Simulation summary

At the DFT-PBEsol level, intermetallic Rh2Bi in Fm-3m, cubic shows a density of states N(E) averaged over approximately EF ± 0.4 eV of 0.498 states/eV per atom. At the DFT-r2SCAN level, a neutral B vacancy in AlB2-type MnB2 in P6/mmm, hexagonal (24-atom supercell) shows a density of states N(E) averaged over approximately EF ± 0.4 eV of 0.260 states/eV per atom, a net μ_spin per cell of 0.002 μB and a highest spin moment of any atom of 2.973 μB. According to optB88-vdW, RuBr3 in P63/mcm has a density of states N(E) averaged over approximately EF ± 0.4 eV of 0.612 states/eV per atom. Experiment gives Ta2N (P63/mmc) a Young's modulus of 350 GPa (as-sputtered, less dense than annealed film, on sapphire, nanoindentation). At the DFT-r2SCAN level, hexagonal Ta2N in P-31m, trigonal shows a density of states N(E) averaged over approximately EF ± 0.4 eV of 0.340 states/eV per atom, a G_VRH of 158.2 GPa, a Young's modulus (Voigt–Reuss–Hill average) of 403.9 GPa, a c11 of 502.0 GPa, a c12 of 185.9 GPa and a c13 of 209.4 GPa. At the WC level, zirconium scandium nitride (Zr2ScN3) in Immm, orthorhombic shows a density of states N(E) averaged over approximately EF ± 0.4 eV of 0.260 states/eV per atom. At the DFT (LDA) level, a vanadium-for-Nb substitution in NbP2O7 in Pa-3, cubic (1/4 substitution) (remark: doubtful) shows a density of states N(E) averaged over approximately EF ± 0.4 eV of 0.338 states/eV per atom and a spin polarization near EF of 50.97 %. According to DFT-r2SCAN, a Ta-for-Sn substitution in tin platinum telluride (SnPtTe4) in P2/m, monoclinic (1/4 substitution) has a density of states N(E) averaged over approximately EF ± 0.4 eV of 0.434 states/eV per atom. According to DFT-r2SCAN, intermetallic NbWAl10 in P312, trigonal (remark: doubtful: the average over energy may be far from the value at the Fermi level itself, and can even change the other way) has a density of states N(E) averaged over approximately EF ± 0.4 eV of 0.269 states/eV per atom. At the DFT-PBEsol level, Ta3CN2 in Amm2, orthorhombic shows a density of states N(E) averaged over approximately EF ± 0.4 eV of 0.229 states/eV per atom. According to DFT-PBE, W substituting for Ti in TiCoNiAl in P4mm (25% W) has a density of states N(E) averaged over approximately EF ± 0.4 eV of 0.813 states/eV per atom. At the DFT-PBEsol level, a neutral Sb-on-Te antisite defect in LaSbTe in P4/nmm, tetragonal (24-atom supercell) (remark: doubtful) shows a density of states N(E) averaged over approximately EF ± 0.4 eV of 0.305 states/eV per atom. At the DFT-PBEsol level, a Pd-for-Cu substitution in intermetallic Be2Cu in Fd-3m, cubic (x_Pd = 12.5%) shows a density of states N(E) averaged over approximately EF ± 0.4 eV of 0.173 states/eV per atom.